With one-shot HSE06 on r2SCAN+rVV10 orbitals and geometries, we obtain for a freestanding ZrO2 membrane with (010) faces and 6 cation layers, derived from the monoclinic P21/c polymorph (2 HCl(ads) per side per cell, cell area 27 Å²) (remark: not checked against measurements; sensitive to the arrangement of H; the k-mesh can miss a band edge) an ionisation energy (mean of both faces) of 8.58 eV, an electron affinity (mean of both faces) of 3.94 eV and a theoretical band gap (counting any surface states) of 4.64 eV. Calculations on a freestanding HfO2 membrane with (101) faces and 3 cation layers, derived from the monoclinic P21/c polymorph (clean slab) with one-shot HSE06 on r2SCAN+rVV10 orbitals and geometries (remark: not checked against measurements; the film left that phase as it relaxed, and what it became depends on the search; the k-mesh can miss a band edge) yield an ionisation energy (mean of both faces) of 8.54 eV, an electron affinity (mean of both faces) of 2.91 eV and a theoretical band gap (counting any surface states) of 5.63 eV. Calculations on a vacuum-separated Hf0.5Zr0.5O2 (110) slab containing 4 cation planes and constructed from the tetragonal structure (space group P42/nmc) (cations ordered in alternating Hf and Zr planes, 2 H2O added to each face of the 26 Å² surface cell, Miller indices for a 3.6 × 3.6 × 5.2 Å cell) with HSE06 on r2SCAN+rVV10 geometries (remark: this method missed its lab check; sensitive to the arrangement of H; the k-mesh can miss a band edge) yield an ionisation energy (from the bulk band edge, mean of both faces) of 6.61 eV. Calculations on a freestanding anatase (I41/amd) TiO2 (001) slab with 6 cation layers (cell: 2×2, cell area: 57 Å², HCl uptake: 3 per face per cell) with r2SCAN+rVV10 (remark: the same calculation in HSE06 missed its lab check; sensitive to the arrangement of H; the k-mesh can miss a band edge) yield an ionisation energy (from the bulk band edge, face with the higher vacuum level) of 8.46 eV and an ionisation energy (from the bulk band edge, face with the lower vacuum level) of 8.43 eV.